DFT-r2SCAN predicts that Ag2CuSn in P3m1 (at 7.5 GPa) has a change in cell volume of -7.021 %.
DFT-PBEsol gives Au2O3I in R-3m (at 8 GPa) a change in cell volume of -9.255 %.
DFT-PBE predicts that Cu2Co3Ni3 in R-3m (at 10 GPa) has a change in cell volume of -4.858 %.
DFT-PBE gives W5MoN6 in P-6m2 (at 20 GPa) a change in cell volume of -4.794 %.
DFT-PBE predicts that In2Al5BN8 in P3m1 (at 4.5 GPa) has a change in cell volume of -2.434 %.
DFT-PBE predicts that Ge3Si5C4 in P3m1 (at 1.5 GPa) has a change in cell volume of -1.574 %.
DFT-PBEsol predicts that Zr3HfO8 in R-3m (at 10 GPa) has a change in cell volume of -3.519 %.
DFT-PBE gives HfNi2Si2 in I4/mmm (at 9 GPa) a change in cell volume of -4.547 %.
DFT-r2SCAN gives ZrTaWN3 in P3m1 (at 10 GPa) a change in cell volume of -2.866 %.
DFT-r2SCAN predicts that TlBiS2 in R-3m (at 1.5 GPa) has a change in cell volume of -3.016 %.
DFT-r2SCAN predicts that Cd4SnS3Te2 in I4mm (at 0.5 GPa) has a change in cell volume of -0.972 %.
DFT-PBEsol predicts that Li2NF in P-6m2 (at 5 GPa) has a change in cell volume of -6.599 %.